DFT results

SrLa2MnO6 in P2_1/m
functional: r²SCAN+U
volume per atom: 13.6 A^3/atom